First-principles data

formula; space group; system; functional; result
Nb5W4Al; P4/mmm; (101) surface plane, 6.4 Å thick layer; hybrid DFT (HSE06); calculated bandgap 0.00 eV
Mo4AgCuAl10; Pmmm; -; WC; density of states within about 0.4 eV of the Fermi energy 0.236 states/eV per atom